Relaxed structures from a DFT study of these cases:
- tetrakis(dimethylamido)hafnium adsorbed on a full inhibitor layer of aniline (bound by aniline → C6H6N* + ½ H2; 3.0 per nm²) on bare Rh(111)
- the reaction [C6H5N]H* + Hf(NMe2)4 → [C6H5N]Hf(NMe2)3* + HNMe2 (Hf(NMe2)4 = tetrakis(dimethylamido)hafnium) at a full inhibitor layer of aniline (bound by aniline → C6H6N* + ½ H2; 3.0 per nm²) on bare Rh(111)
- the reaction Hf(NMe2)4 → C8H23HfN4* + H* (by C-H scission; Hf(NMe2)4 = tetrakis(dimethylamido)hafnium) at a full inhibitor layer of aniline (bound by aniline → C6H6N* + ½ H2; 3.0 per nm²) on bare Rh(111)
- the reaction Hf(NMe2)4 → Hf(NMe2)3* + NMe2* (Hf(NMe2)4 = tetrakis(dimethylamido)hafnium) at a full inhibitor layer of aniline (bound by aniline → C6H6N* + ½ H2; 3.0 per nm²) on bare Rh(111)
- tetrakis(dimethylamido)hafnium adsorbed on a full inhibitor layer of aniline (bound by aniline → C6H6N* + ½ H2; 3.0 per nm²), less one molecule per cell, on bare Rh(111)
- the reaction Hf(NMe2)4 → C8H23HfN4* + H* (by C-H scission; Hf(NMe2)4 = tetrakis(dimethylamido)hafnium) at a full inhibitor layer of aniline (bound by aniline → C6H6N* + ½ H2; 3.0 per nm²), less one molecule per cell, on bare Rh(111)

They can include metastable forms and reference structures, such as a clean host or a free molecule. Learned potentials proposed many of the starting structures, and made any amorphous part.

A slab (C20H36HfN6Rh64, net moment 6.9 μB), relaxed in r2SCAN+rVV10 with the first 32 atoms held:
127
Lattice="10.7142 0 0 -5.3571 9.2788 0 0 0 27.5" pbc="T T F"
Rh 0 1.546 6
Rh 2.679 1.546 6
Rh 5.357 1.546 6
Rh 8.036 1.546 6
Rh -1.339 3.866 6
Rh 1.339 3.866 6
Rh 4.018 3.866 6
Rh 6.696 3.866 6
Rh -2.679 6.186 6
Rh 0 6.186 6
Rh 2.679 6.186 6
Rh 5.357 6.186 6
Rh -4.018 8.506 6
Rh -1.339 8.506 6
Rh 1.339 8.506 6
Rh 4.018 8.506 6
Rh 1.339 0.773 8.187
Rh 4.018 0.773 8.187
Rh 6.696 0.773 8.187
Rh 9.375 0.773 8.187
Rh 0 3.093 8.187
Rh 2.679 3.093 8.187
Rh 5.357 3.093 8.187
Rh 8.036 3.093 8.187
Rh -1.339 5.413 8.187
Rh 1.339 5.413 8.187
Rh 4.018 5.413 8.187
Rh 6.696 5.413 8.187
Rh -2.679 7.732 8.187
Rh 0 7.732 8.187
Rh 2.679 7.732 8.187
Rh 5.357 7.732 8.187
Rh 2.685 0.002 10.334
Rh 10.711 0.002 10.317
Rh 1.336 2.333 10.319
Rh 4.018 2.338 10.348
Rh 9.351 2.324 10.317
Rh -2.681 4.658 10.33
Rh 6.691 6.957 10.343
Rh -0.008 9.266 10.34
Rh 8.047 0 10.363
Rh 6.69 2.324 10.351
Rh 2.669 4.64 10.367
Rh 5.331 4.641 10.38
Rh 0.004 4.66 10.366
Rh -1.336 6.952 10.387
Rh 1.356 6.954 10.357
Rh 4.026 6.965 10.398
Rh -0.046 1.576 12.409
Rh 2.671 1.556 12.435
Rh -1.384 3.858 12.446
Rh 5.348 1.505 12.494
Rh 6.715 3.857 12.48
Rh 2.712 6.189 12.546
Rh -4.031 8.572 12.501
Rh 1.346 8.551 12.455
Rh 1.251 3.823 12.634
Rh -2.667 6.144 12.622
Rh 5.37 6.23 12.556
Rh 0.029 6.275 12.606
Rh -1.382 8.512 12.597
Rh 4.006 8.561 12.624
Rh 8.024 1.566 12.683
Rh 3.976 3.862 12.774
H 5.435 3.055 13.456
C 5.951 8.192 14.534
H 10.321 0.593 14.599
C 0.807 4.318 14.648
C 1.391 5.641 14.648
C 2.827 5.779 14.643
C 5.86 6.739 14.565
C -2.236 8.097 14.599
C -3.485 8.844 14.551
C 1.624 3.16 14.674
C 3.061 3.281 14.744
C 7.102 6.005 14.659
C -2.355 6.65 14.691
N 0.527 6.676 14.67
H 1.049 7.556 14.725
N 4.73 8.874 14.66
H 5.668 0.586 14.797
C 8.045 1.921 14.801
C 3.649 4.574 14.774
H 1.909 0.6 14.864
H 7.445 2.84 14.882
H -0.24 4.247 14.927
H 9.108 2.15 14.964
H 1.153 2.238 14.996
H 7.045 4.978 15.01
H 3.626 2.436 15.122
H -1.496 6.126 15.078
H 3.205 6.701 15.074
H 4.618 4.654 15.248
H 5.04 6.393 15.174
H -1.411 8.544 15.153
N 7.589 0.886 15.602
C 6.159 0.827 15.761
H 5.747 1.794 16.091
H 5.886 0.071 16.501
Hf 9.078 0.008 16.842
N 0.072 1.141 17.175
H 2.187 1.265 17.159
H -3.818 8.903 17.174
H 0.687 3.159 17.325
H 2.47 5.651 17.275
H -1.062 2.911 17.361
H 4.937 5.608 17.449
H 1.624 7.198 17.422
N 3.725 7.346 17.467
C 1.372 0.634 17.557
H 7.325 2.502 17.596
C -0.107 2.487 17.686
H 5.811 7.126 17.677
C 2.498 6.636 17.765
C 4.882 6.603 17.918
N 7.992 0.703 18.468
C 7.295 1.968 18.549
H 1.503 0.608 18.651
H 6.235 1.836 18.824
H -0.091 2.519 18.787
H 2.381 6.466 18.846
H 4.862 6.441 19.007
H 7.739 2.627 19.312
C 7.979 0.066 19.77
H 3.192 8.416 19.758
H 1.596 9.112 20.101
H 8.418 0.719 20.541
